DFT results

Cd4 Hg1 Te5 (No. 44) was studied in r2SCAN meta-GGA, where its CBM effective mass equals 0.07 mₑ.

Within r2SCAN meta-GGA, Ge1 O6 Si2 (No. 21) (+0.5% uniaxial strain along [001]) is found to have a CBM effective mass of 0.54 mₑ.

Within r2SCAN+D3(BJ), S3 Sb4 Se3 (No. 11) is found to have a CBM effective mass of 0.34 mₑ.

Within r2SCAN+rVV10, Cr1 O6 Te1 (No. 6) is found to have a CBM effective mass of 0.98 mₑ.

Br1 Na1 (No. 225) (on the lattice of AgBr) was studied in GGA-PBEsol, where its CBM effective mass equals 0.29 mₑ.

Br2 Cl3 Cs5 (No. 65) (-1% uniaxial strain along [010]) was studied in GGA-PBEsol, where its CBM effective mass equals 0.32 mₑ.

Mo1 O9 W2 (No. 65) (-0.8% biaxial strain in the (100) plane) was studied in GGA-PBE (remark: doubtful: the gap is so narrow that the bands may be inverted), where its CBM effective mass equals 0.23 mₑ.

As1 B1 In2 P2 (No. 44) was studied in r2SCAN meta-GGA, where its CBM effective mass equals 0.29 mₑ.

Hf1 O4 Zr1 (No. 115) (+0.8% biaxial strain in the (001) plane) was studied in DFT-LDA, where its CBM effective mass equals 0.81 mₑ.

Within PBE+D3(BJ), Hf1 I8 Ti1 (No. 3) (remark: doubtful) is found to have a CBM effective mass of 2.17 mₑ.

Cu1 Ga1 O4 Si1 (No. 9) (+1% biaxial strain in the (001) plane) was studied in r2SCAN meta-GGA, where its CBM effective mass equals 1.07 mₑ.

Ge1 O6 Sn1 Zn2 (No. 146) (+3% uniaxial strain along [0001]) was studied in GGA-PBEsol, where its CBM effective mass equals 0.19 mₑ.

Al2 Ga1 In3 Sb6 (No. 115) was studied in GGA-PBEsol (remark: doubtful: the gap is so narrow that the bands may be inverted), where its CBM effective mass equals 0.02 mₑ.

S7 Se1 W4 (No. 156) (+1% biaxial strain in the (0001) plane, other dimensions held) was studied in GFN1-xTB (tight binding), where its CBM effective mass equals 0.57 mₑ.

Cd1 S6 Zn5 (No. 160) (-1% uniaxial strain along [0001]) was studied in GGA-PBEsol, where its CBM effective mass equals 0.16 mₑ.

Al2 In3 P5 (No. 119) (+1% biaxial strain in the (001) plane) was studied in r2SCAN+D4, where its CBM effective mass equals 0.25 mₑ.